* film of Ba<sub>2</sub>SnO<sub>4</sub>(001) on SnO(001): r²SCAN+rVV10 W<sub>sep</sub> 0.27 J m⁻², shortest nearest-neighbour distance across the interface 3.66 angstrom, dipole potential step across the interface -0.53 eV
* AlGaN<sub>2</sub>(000-1) with a LaPd<sub>3</sub> overlayer: r2SCAN interfacial energy γ 1.69 J m⁻²
* film of NdSe(100) on HgCdTe<sub>2</sub>(001) [zincblende (100)]: r²SCAN+rVV10 (remark: this method failed a lab check: work of separation) W<sub>sep</sub> 1.04 J m⁻²
* film of LuNiSb(110) on GaP(110): r²SCAN+rVV10 W<sub>sep</sub> 1.52 J m⁻², shortest nearest-neighbour distance across the interface 2.29 angstrom, dipole potential step across the interface -0.89 eV